compound, space group, system, theory, remark, result, observed
chalcopyrite zinc silicon arsenide, "I-42d, tetragonal", -, WC, -, calculated widest gap in the density of states around EF 1.060 eV; calculated ε(lowest unoccupied) − ε(highest occupied) 1.060 eV, "band gap = 1.7 eV (chalcopyrite, 300 K, direct)"
Ce4Cu4O4TeS3, I4mm, -, SOGGA, doubtful: it includes the strain energy of another functional's geometry, formation energy -1.90 eV atom⁻¹, -
IrRuY8Se6, "Immm, orthorhombic", -, PET-MAD-S 1.6 (machine-learned potential), -, formation energy -1.67 eV atom⁻¹, -
tetragonal silicon disulfide, -, "Rh_Si, site fraction 1/8", MVS, -, total spin moment per cell 1.015 μ_B; maximum local spin moment 0.522 μ_B, -